Ir₃Al (Pm3̄m), neutral V_Al center, supercell of 32 atoms, under iridium-rich conditions / rev-vdW-DF2 (remark: doubtful: it includes the strain energy of another functional's geometry) / ΔE_f: 2.46 eV
Ga₂AlInAsSb₃ (Cm) / PET-OMat-S (machine-learned potential) / longitudinal acoustic velocity (polycrystalline average): 3.997 km s⁻¹ / transverse wave speed c_T in a polycrystalline solid: 2.264 km s⁻¹ / Debye temperature derived from elastic moduli: 241.6 K
beta-MoGe2 (I4/mmm) / r2SCAN / computed E_g: 0.00 eV [experiment: MoGe2 (phase not stated): band gap 0 eV (metallic, no gap)]
ordered KBr₀.₇₅Cl₀.₂₅ (Im3̄m), neutral Kᵢ center, supercell of 32 atoms / PBE / computed widest gap in the density of states around E_F: 4.171 eV / computed E_LUMO − E_HOMO: 0.000 eV
Si₃C (C2/m) / r2SCAN / lattice constant a: 11.60 Å / length of lattice vector b: 3.423 Å / cell parameter along the c axis: 6.152 Å / β (conventional cell): 100.4 °
LiAg2Cd (Fm-3m) / r²SCAN+D3(BJ) / computed E_g: 0.00 eV
InGa₂N₃(110) (Cmc2₁), d_slab = 9.9 Å / SCAN / E_vac − E_VBM: 5.71 eV
BaTaS₃(101̄0) (P6₃/mmc), d_slab = 11.7 Å / r2SCAN (remark: doubtful) / density of states within about 0.2 eV of the Fermi energy: 0.231 states/eV per atom
Ga₃AsPN (P2₁) / PBEsol / volume: 17.3 A^3/atom
NbW₃S₄Te₄ (Pm) / PBE+D3(BJ) / heat of formation: -0.53 eV atom⁻¹
FeSi-type chromium monosilicide / r2SCAN / density of states within about 0.2 eV of the Fermi energy: 0.983 states/eV per atom
In₂AlGaO₆ (Cm) / PBEsol / heat of formation: -2.08 eV atom⁻¹
ordered Sc₀.₅In₀.₅N (Pmmn) / GW (G0W0@PBE) / computed E_g: 2.81 eV
BST50 (BaSrTi₂O₆) (Cm), Fe_Ti center (site 1 of 2), 1-in-6 replacement / LAK / total spin moment per cell: 4 μ_B / maximum spin magnetic moment on a single atom: 3.476 μ_B
TiNbO₄ (Cmmm) / PBE / magnetic moment: 0.07 μ_B/atom
L12 LaTl₃ (Pm3̄m), Hg_Tl center, 1-in-24 replacement / PBE (remark: doubtful) / density of states within about 0.4 eV of the Fermi energy: 0.496 states/eV per atom